Calculated properties

HSEsol predicts that Fe incorporated on the Ni sublattice (Fe_Ni) in Hf₃NiSi₃ in C2/m (on 1 of 6 sublattice sites) has a density of states within about 0.4 eV of the Fermi energy of 0.323 states/eV per atom.